DFT results

TiCu4Al3 (I4/mmm) / HSE (remark: doubtful: it relaxed to a cell whose proportions differ from the given one's by over 8%) / E_form -0.2 eV per atom
orthorhombic CaMgTi4O8 (Amm2, no. 38) / r²SCAN / E_form -3.1 eV per atom
monoclinic Co2NiSi3P6 (C2, no. 5) / HSE / E_form -0.2 eV per atom
rhombohedral Mn2GaB6 (R-3m, no. 166) / r²SCAN / E_form 0.0 eV per atom
monoclinic ScB3N4 (Pm, no. 6) / RPA@r²SCAN / E_form -1.0 eV per atom
orthorhombic Zn2TiO4 (Imma, no. 74) / BLYP / E_form -2.3 eV per atom; vs experiment: Zn2TiO4 (spinel, Fd-3m): formation enthalpy = -1652.1 kJ/mol (298.15 K)
YZrInGa (P4mm) / r²SCAN / E_form -0.5 eV per atom
Mo2SiGe (Pmmm) / HSE / E_form 0.1 eV per atom
hexagonal La3RhAl3Ge2 (P-62m, no. 189) / r²SCAN / E_form -0.8 eV per atom
cubic NaAu3SnTe4 (P-43m, no. 215) / HSE (remark: doubtful: it includes the strain energy of another functional's geometry) / E_form -0.1 eV per atom
monoclinic ScBiO4 (C2/c, no. 15) / HSE / E_form -1.9 eV per atom
Y4ZnAl3 (P4/mmm) / GGA-PBEsol / E_form -0.4 eV per atom
trigonal PdAuAgIn2 (P3m1, no. 156) / r²SCAN / E_form -0.2 eV per atom
tetragonal KSrZr2O6 (P4/mmm, no. 123) / SevenNet-0 (machine-learned potential) / E_form -2.8 eV per atom
orthorhombic Ta2Ni (Fmmm, no. 69) / RPA@r²SCAN / E_form -0.1 eV per atom
tetragonal W2Ru2CuAl3 (P4mm, no. 99) / HSE / E_form 0.0 eV per atom